Task: estimate the r2SCAN+D3(BJ) result for Li3Bi (P63/mmc).
Answer: calculated E_gap 0.8 eV
As measured, Li3Bi (Fm-3m) has a band gap of 0.7 eV (thermal gap).

Task: estimate the LDA (VWN) result for the (001) surface of MnCu5 (P2/m) (19.0 Å film).
Answer: calculated E_gap 0.0 eV